Calculated properties

At the GGA-PBEsol level, tetragonal Fe₂CoPd (P4/mmm, no. 123) shows a net moment of 1.9 μB per atom.
At the GGA-PBE level, BaFeGe (Pnma) shows a net moment of 0.0 μB per atom.